{"compound": "Cu", "system": "film with its surfaces parallel to the (0001) planes, roughly 10 Å in thickness, outermost Cu sites occupied by Au", "method": "GGA-PBEsol", "density of electronic states g(E) within roughly 0.2 eV on either side of the Fermi level [states/eV per atom]": 0.308}
{"compound": "C40 VSi2", "space_group": "#181", "system": "(0001) surface, thickness t = 6.4 Å", "method": "GGA-PBEsol", "magnetic moment [μB per atom]": 0.32}
{"compound": "baddeleyite-type TaNO", "system": "(010) surface, thickness t = 7.5 Å", "method": "GGA-PBEsol", "ionization potential (IP) [eV]": 3.22}
{"compound": "HfZrTi2Si4", "space_group": "Pm", "system": "As substituting for Si (site 3 of 4), 25% As", "method": "GGA-PBE", "cell length a [Å]": 5.162, "b-axis length [Å]": 3.789, "lattice parameter c [Å]": 6.790, "average distance from the impurity site to the 9 nearest atoms [Å]": 2.708, "change in average atomic volume [%]": 2.067}
{"compound": "NaSbSeTe", "space_group": "#31", "system": "two-dimensional (2D) nanosheet, thickness of 2 layers", "method": "HSE06", "remark": "doubtful: the k-mesh, or the interpolation on it, may be too coarse", "E_vac − E_CBM [eV]": 4.65}
{"compound": "Ti2O", "system": "film with its surfaces parallel to the (10-11) planes, roughly 11 Å in thickness, outermost Ti sites occupied by Ni", "method": "GGA-PBE", "computed electronic band gap [eV]": 0.00}
{"compound": "CsGaS2-mC16", "space_group": "C2/c", "method": "PBE+D3", "computed widest gap in the density of states around E_F [eV]": 3.014, "computed E_LUMO − E_HOMO [eV]": 3.014}
{"compound": "ZrSnS4", "space_group": "#10", "method": "PET-OMat-S+D3(BJ) (machine-learned potential)", "frequency of the lowest Γ-point optical mode (negative values denote imaginary frequencies) [cm⁻¹]": 50.23}
{"compound": "1T-PtSe2", "space_group": "#164", "system": "two-dimensional (2D) nanosheet, 1L nanosheet", "method": "GGA-PBE", "ionization potential (IP) [eV]": 5.58}
{"compound": "CrMoN2", "space_group": "P63/mmc", "system": "Sn substituting for Mo, 1 in 8", "method": "GGA-PBE", "remark": "doubtful", "cell length a [Å]": 2.831, "lattice parameter c [Å]": 10.82, "average distance from the impurity site to the 6 nearest atoms [Å]": 2.289, "change in average atomic volume [%]": 1.856}
{"compound": "MoWO6", "space_group": "P4mm", "system": "neutral Mo vacancy, 32-atom cell", "method": "GGA-PBEsol", "computed widest gap in the density of states around E_F [eV]": 0.980, "computed E_LUMO − E_HOMO [eV]": 0.000}
{"compound": "LiNiCdIn", "space_group": "#216", "system": "(110) surface, thickness t = 4.5 Å", "method": "PW91", "remark": "doubtful: it includes the strain energy of another functional's geometry", "γ_surf [J m-2]": 0.94}
{"compound": "Ti2Co2SbAs", "space_group": "#115", "method": "HSE06", "computed electronic band gap [eV]": 1.49}
{"compound": "LuH2", "space_group": "#139", "system": "H_i (q = 0) defect, (001)-oriented, in-plane biaxial strain of -2%, supercell size 24 atoms", "method": "optB88-vdW", "density of electronic states g(E) within roughly 0.4 eV on either side of the Fermi level [states/eV per atom]": 0.175}
{"compound": "AlN", "space_group": "#216", "system": "(110) surface, thickness t = 15.6 Å", "method": "PBE+D3", "ionization potential (IP) [eV]": 5.72, "experiment": "AlN (P63mc): ionisation energy 9.5 eV (air-exposed epitaxial film, unchanged after sputter and anneal, synchrotron ARUPS)"}
{"compound": "Ca2PI", "space_group": "#166", "system": "(11-20) surface, thickness t = 17.2 Å", "method": "LDA", "ionization potential (IP) [eV]": 4.08}
{"compound": "In2Ga2PAs3", "space_group": "Cm", "system": "(010) surface, 6.2 Å film", "method": "GGA-PBEsol", "γ_surf [J m-2]": 0.62}
{"compound": "AgSn2", "space_group": "Fm-3m", "system": "Ga substituting for Sn, 1 in 16", "method": "GGA-PBEsol", "remark": "doubtful", "density of electronic states g(E) within roughly 0.4 eV on either side of the Fermi level [states/eV per atom]": 0.475}
{"compound": "stishovite (SiO2)", "space_group": "P42/mnm", "system": "(001) surface, 6.7 Å film", "method": "GGA-PBEsol", "average nearest-neighbor distance [Å]": 1.707, "height difference between the highest and lowest nuclei in the film [Å]": 5.613, "shortest interatomic contact [Å]": 1.661}
{"compound": "Cd5S2SeTe2", "space_group": "Cm", "system": "neutral Se-on-Te antisite (site 1 of 2), 30-atom cell, from the pure elements", "method": "GGA-PBEsol", "formation energy [eV]": -0.51}
{"compound": "Sr2MoRuO6", "space_group": "#87", "system": "(100) surface, thickness t = 11.2 Å", "method": "GGA-PBE", "ionization potential (IP) [eV]": 4.02}
{"compound": "HfTi3O8", "space_group": "#71", "system": "vanadium substitutional on Ti (site 1 of 2), site fraction 1/9", "method": "GGA-PBE", "remark": "doubtful: the run may have ended in a false, metastable or unconverged electronic or spin state", "maximum site-projected spin moment [μB]": 1.010}
{"compound": "Sr3CrN3", "space_group": "#176", "method": "AM05", "density of electronic states g(E) within roughly 0.4 eV on either side of the Fermi level [states/eV per atom]": 0.301}
{"compound": "BaCaAl4", "space_group": "#47", "system": "Al_Ca (q = 0) defect, 24-atom supercell, referenced to the pure elements", "method": "r²SCAN", "remark": "doubtful: it includes the strain energy of another functional's geometry", "formation energy [eV]": 2.19}